1. Ti₄Ta₂CoNi [P4/mmm, no. 123]: r2SCAN meta-GGA density of states N(E) averaged over approximately EF ± 0.4 eV 0.941 states/eV per atom, enthalpy of mixing ΔH_mix from the P4/mmm end members Ti₂TaNi and Ti₂TaCo 0.789 meV atom⁻¹